Ca₂FePdH₆ in P4/mmm, No. 123 | r2SCAN | cell volume per atom 9.4 Å³ per atom